First-principles data

| Crystal | Method | Remark | Nearest-neighbor Zr distance at the step foot [angstrom] | Magnitude of the Hirshfeld spin moment at the step's foot [Bohr magnetons] |
|---|---|---|---|---|
| isolated Ta adatom at the A-type step (square microfacet) of Zr(0001) | PBEsol | the adatom is metastable, as it's lower once it enters or rearranges the surface | 2.71 | 0.00 |